Calculated properties

At the B3LYP-D4/C-PCM with 12 explicit outer waters level, aqueous-phase [Mn(H2PO4)(OH)(H2O)4]+ (octahedral, quintet, ligand bound by 1 phosphoryl O, protonated at phosphoryl O ×2; ligand, in any protonation state: phosphate) shows a mean Mn–O_phosphoryl distance of 1.905 Å, an average Mn–OH bond length of 1.833 Å, a d_avg(Mn–OH₂) of 2.140 Å, a number of hydrogen bonds donated to outer-sphere water molecules of 9 and a total number of HBs accepted from the outer solvating waters of 4.